Computed values

## Ca2LaCu4Si4 (calcium lanthanum copper silicide) (Immm, No. 71)
DFT (r2SCAN) results
5d orbital population per La atom (occupied states): 2.3
occupied La 5d band centre relative to EF: -2.48 eV
4f orbital population per La atom (occupied states): 0.2
occupied La 4f band centre relative to EF: -1.81 eV
3d orbital population per Cu atom (occupied states): 9.7
occupied Cu 3d band centre relative to EF: -3.53 eV